Computed values

When a neutral selenium interstitial (Se(i)) in Mo3TiSe5Te3 (space group P1, no. 1) (calculated in a cell of 24 atoms) is calculated with r2SCAN+rVV10, the density of states within about 0.4 eV of the Fermi level is 0.348 states/eV per atom.
When a neutral tellurium monovacancy (VTe) (next to 4 Ni) in Ni5AuTe8 (space group I-4m2, no. 119) (calculated in a cell of 28 atoms) is calculated with optB88-vdW, the density of states within about 0.4 eV of the Fermi level is 0.606 states/eV per atom.
When Sn4Au2Cu (space group P-1, no. 2) is calculated with SOGGA, the density of states within about 0.4 eV of the Fermi level is 0.370 states/eV per atom.
When a neutral Sn-on-Bi antisite in Au2Ag2SnBi (space group I4mm) (30-atom cell) is calculated with r2SCAN+SOC, the density of states within about 0.4 eV of the Fermi level is 0.334 states/eV per atom.
We ran vdW-DF-cx on a neutral Co-on-Ni antisite (site 3 of 3) in Fe2CoNi5 (space group Pbam) (32-atom cell) and found that its density of states within about 0.4 eV of the Fermi level is 0.836 states/eV per atom, its spin polarisation near the Fermi level is -50.20 %, its net spin moment of the cell is 41.74 μB and its largest spin moment on one atom is 2.812 μB.
When a neutral gallium-on-scandium antisite defect (GaSc) (next to 3 C) in Ga2Sc4CN (space group P-3m1, no. 164) (calculated in a cell of 32 atoms) is calculated with DFT-HSE06, the density of states within about 0.4 eV of the Fermi level is 0.306 states/eV per atom.
When a neutral copper-on-arsenic antisite defect (CuAs) in Cu6CaAs2 (space group P4/mmm, no. 123) (calculated in a cell of 36 atoms) is calculated with DFT-PBEsol, the density of states within about 0.4 eV of the Fermi level is 0.335 states/eV per atom.
We ran DFT-r2SCAN on a neutral platinum monovacancy (VPt) (site 1 of 4) in Pt4S5Te3 (space group Pm, no. 6) (calculated in a cell of 24 atoms) and found that its density of states within about 0.4 eV of the Fermi level is 0.332 states/eV per atom.